With PBE0-D3(BJ)//ωB97X-D3(BJ), we obtain for gaseous CBrI3 (name: bromotriiodomethane) (remark: not checked against measurements) an adiabatic ionization energy (rearranged cation) of 8.85 eV, a vertical first electron affinity of 1.59 eV, an adiabatic electron affinity E_ea of 2.11 eV and a VDE of the anion of 2.73 eV.
Calculations on SiF4 adsorbate on hexagonal La2O3(0001) bearing 10.0 OH per nm² from hydroxylation (coverage 0.83 × 10¹⁴ cm⁻², molecular state) with ωB97M-V//r2SCAN+rVV10 (remark: not checked against measurements; one of several forms of this termination; the surface is metastable, as it has a lower form; a bond of the surface opens) yield an E_ad (negative values indicate attraction to the surface) of -2.61 eV.
With PBEsol, we obtain for amorphous-phase Ti54B36N10 (structure obtained by quenching the liquid) (remark: some light atoms bonded to each other; a learned potential made the glass) a density of 4.63 g cm⁻³.
Calculations on a C atom (in C11H24N3Zr; bonded to H, 2 C and Zr; one of 5 alike) of reacted ZrCp(NMe2)3 (turned into C11H24N3Zr (with H from the slab, on O)) on SiO2 (amorphous, 4.1 surface OH per nm²) (surface concentration Γ = 0.69 nm⁻²) with r2SCAN ΔSCF on r2SCAN+rVV10 geometries (remark: its lab check passed, but had no case like this; one small patch, and a learned potential made the glass; the surface is metastable, as it has a lower form; other products may be lower) yield a C 1s core-level binding energy (CLBE, from the surface's pre-adsorption vacuum level, aligned to one measured peak) of 289.73 eV.
Calculations on AlN (wurtzite, anion-site occupancy: C 4.17%, O 4.17%) (Al48C2N44O2 supercell, zero stress) with r2SCAN+rVV10 yield a V/N_cation of 20.86 Å3, a c/a ratio of 1.600 and a mean u parameter of 0.3821.
Calculations on indium and niobium co-doped tetragonal-phase ZrO2 (P42/nmc), at 3.12% and 3.12% of cation sites, respectively (stress-free, Zr30InNbO64 SQS supercell, one configuration) with PBEsol (remark: not checked against measurements) yield a ⟨ε_∞⟩ of 5.60.
Calculations on a C atom (bonded to 4 C) of intact adsorbed tBuCOOH on hydroxylated monoclinic HfO2(-111) surface (2.3 terminal OH/nm², 2.3 bridging OH/nm²) (surface concentration Γ = 0.76 nm⁻²) with r2SCAN+rVV10 (remark: at best metastable, as a reacted form is lower) yield a shortest C–C bond length of 1.52 angstrom, a maximum C–C bond length of 1.54 angstrom and a height above the topmost non-hydrogen atom of the adsorbate-free surface of 2.6 angstrom.
Calculations on cyclo[CH2CH2CH2CHCH] adsorbed on Mo(111) with detailed balance with unit sticking on rev-vdW-DF2 (remark: this method missed its lab check on binding energies) yield a desorption rate constant at 200 °C, log10(k/s⁻¹) of -0.2, a desorption rate constant at 300 °C, log10(k/s⁻¹) of 3.0 and a desorption rate constant at 400 °C, log10(k/s⁻¹) of 5.2.
Calculations on an O atom (bonded to 3 In at 2.01 to 2.13 Å) in amorphous In-Zn-O with In:Zn = 5:1 (melt-quench model no. 1, without defects) with r2SCAN with semicore states (remark: such values missed their lab check; a learned potential made the glass) yield a ¹⁷O quadrupole coupling constant (C_Q) of 5.76 MHz.
With transition-state theory on rev-vdW-DF2//r2SCAN+rVV10, we obtain for tricarbonyl(trimethylenemethane)ruthenium adsorbed on a full inhibitor layer of (dimethylamino)trimethylsilane (bound by SiMe3(NMe2) + H* → SiC3H9* + C2H7N; 2.8 per nm²), less one molecule per cell, on OH-covered Cu2O(100) (5.6 bridging OH per nm²), a model for native Cu oxide (1.43 nm² surface unit cell) (remark: not checked against measurements; with estimated vibrations) an E_a(molecular desorption, 250 °C) in the Arrhenius rate law of 0.47 eV, a lg(k_des/s⁻¹), molecular desorption, T = 150 °C of 11.9 and a lg(k_des/s⁻¹), molecular desorption, T = 250 °C of 13.0.
Calculations on gaseous GaMe(iPr) (name: isopropyl(methyl)gallium) with ωB97M-V without VV10//ωB97X-D3(BJ) (remark: not checked against measurements) yield an average static electronic dipole polarizability of 13.7 Å3.
Calculations on the V–As pair (neutral atoms, isolated) (b = 0 trajectory on the lowest electronic state found, as a function of relative translational energy) with scalar-relativistic PBE0 (remark: not checked against measurements) yield a distance of closest approach at 1 eV of 1.753 angstrom, a distance of closest approach at 3 eV of 1.669 angstrom, a distance of closest approach at 10 eV of 1.498 angstrom, a distance of closest approach at 30 eV of 1.273 angstrom, a distance of closest approach at 100 eV of 1.014 angstrom and a distance of closest approach at 300 eV of 0.772 angstrom.
Calculations on AlMe3 adsorbed on Si0.5Ge0.5(100)-(2×1), with one Cl on each dimer atom (coverage 0.82 × 10¹⁴ cm⁻², molecular state) with RPA+rSE@PBEsol//r2SCAN+rVV10 (remark: not checked against measurements; one random arrangement of the alloy; counts from the monomer, though the vapour can be largely dimers; at best metastable, as a reacted form is lower in r2SCAN+rVV10) yield an E_ad (negative values indicate attraction to the surface) of -0.44 eV.
With r2SCAN+rVV10//rev-vdW-DF2, we obtain for the reaction Al(CH3)3Cl* + Cu* → Al(CH3)2Cl* + Cu(CH3)* on Cu(111) (remark: the same calculation in rev-vdW-DF2 missed its lab check; the saddle is only one stage's, and another may be higher; DFT didn't follow the whole path) a transition-state energy relative to the separately adsorbed reactants of 0.08 eV.
With r2SCAN+rVV10, we obtain for a Si DB backed by three O atoms near the Si0.5Ge0.5(001)/SiO2 interface, Si0.5Ge0.5 strained to Si (3.6 Å into the amorphous SiO2 from interface 2, total charge 0, reaction: Si• + HCl → Si-Cl + H) (remark: one path at one site in one model; an end point may not be fully relaxed; not checked against measurements) a formation energy of the initial state from the neutral dangling bond and gas-phase HCl of -0.34 eV, a transition-state energy relative to the isolated neutral dangling bond and gas-phase HCl of 0.03 eV, an E_FS relative to neutral DB + HCl(g) of -0.72 eV and a reaction energy ΔE_r with non-interacting reactants and non-interacting products of -0.61 eV.
Calculations on interstitial C (C_i) in indium(III) phosphide with HSE06 (remark: a lower state may be missing; this method missed its lab check on levels) yield a zero-phonon line for hole capture in charge state 0 of 0.83 eV, a Franck–Condon relaxation energy on hole trapping by the 0 charge state of 0.41 eV, an E_em (radiative h⁺ capture, initial charge 0) of 0.42 eV and a 300 K emission peak width (FWHM) for capture of a VBM hole by the 0 charge state of 0.40 eV.
Calculations on Lu-doped layered hexagonal GaN (16.7% of cation sites, layers held flat) (epitaxially strained to the (0001) plane of the wurtzite phase at +2% biaxial strain, single Ga40Lu8N48 SQS) with r2SCAN (remark: not checked against measurements) yield an a of 3.338 angstrom and a unit-cell dimension along the c axis of 4.890 angstrom.
With harmonic transition-state theory on rev-vdW-DF2, we obtain for O2* dissociation to 2 O* on Si-terminated tetragonal MoSi2(112) in the presence of preadsorbed oxygen (7.3 atoms/nm²) (1.24 nm² surface supercell) (remark: this method missed its lab check on clean surfaces' barriers; the layer has a lower arrangement that the search missed; the surface itself rearranges; counts from the reactant's rearranged layer; the top may be too high, as its layer is in a higher form than the reactant's; may include a further rebuilding of the surface; any barrier to entering the layer is left out) a base-10 logarithm of the reaction probability per incident gas molecule at 300 °C, if not blocked by the layer of 0.0.
With r2SCAN, we obtain for an O atom (neighbours Ga at 1.83 Å (which has 4 O), Ga at 1.84 Å (4 O), Ga at 1.86 Å (4 O); 2.45 Å from the defect) at an O vacancy holding one H (charge +1; as H on metal; the missing O was bonded to 3 Ga; nearest metals Ga at 1.8 Å, Ga at 1.8 Å, Ga at 2.6 Å, Ga at 3.1 Å and Ga at 3.4 Å) in amorphous Ga2O3 (remark: such values missed their lab check; a learned potential made the glass) a ¹⁷O quadrupole coupling constant (C_Q) of 6.16 MHz and an electric field gradient asymmetry parameter of 0.48.
With r2SCAN+rVV10, we obtain for one Au atom on free-standing pristine graphene, at 2% biaxial tension (at the relaxed adatom position) (remark: this method missed its lab check) a distance from the sheet's mid-plane of 2.38 angstrom.
Calculations on the TaCl5···H2O2 precursor complex on the gas-phase protolysis pathway to Ta(OOH)Cl4 + HCl (calculated as a singlet) with PBE0-D3(BJ)//ωB97X-D3(BJ) (remark: not checked against measurements) yield a ΔH(298 K) relative to separated reactants of -62.7 kJ/mol.
With RPBE, we obtain for substitutional P (PTi) in hcp titanium (remark: the same calculation in PBEsol missed its lab check) a lowest principal elastic dipole moment (positive sign: defect expands the lattice) of -6.9 eV, an intermediate eigenvalue of the elastic dipole tensor (positive for lattice expansion) of -6.5 eV and a largest principal value of the elastic dipole tensor (positive for lattice expansion) of -6.5 eV.
Calculations on Co replacing Ga (CoGa) in indium gallium zinc oxide in No. 10 (cations ordered, energetically most favourable configuration at each charge) with r2SCAN (remark: the spin is unsure; not checked against measurements) yield a (+/0) thermodynamic transition level above the valence band edge of 0.25 eV, a pressure coefficient of ε(+1/0) − E_V of 4 meV/GPa and a pressure coefficient of the depth of the (+1/0) charge transition level below the conduction band edge of 16 meV/GPa.
With optB88-vdW//rev-vdW-DF2, we obtain for the elementary step Si2Cl6_ad → 2 SiCl3_ad on Si-terminated CoSi2(111) (remark: not checked against measurements) a ΔE of reaction with adsorbates at infinite separation of -1.53 eV.